Calculated properties

r2SCAN predicts that GaBe3Mn2 [R-3m] has a ρ of 5.31 g/cc, an energy relative to competing phases of 52 meV atom⁻¹, an energy of cohesion of 3.62 eV/atom and a DOS at EF of 0.28 per eV per atom.